Simulation summary

a Si dangling bond (backed by two Si and one O) with added OH near the interface of HfO2/SiO2 on Si(001), 0.6 Å into the Si from interface 1, the upper (001) face of Si against SiO2
functional: r2SCAN
remark: one site in one model; this method missed its lab check
O–H bond length in charge state 0: 0.961 Å
harmonic wavenumber of the O-H stretching vibration for charge state 0: 3806 1/cm
O-H stretch wavenumber with anharmonic correction, charge 0: 3624 1/cm
harmonic O–²H stretching frequency, charge state 0: 2771 1/cm
anharmonic O-D LVM wavenumber, q = 0: 2674 1/cm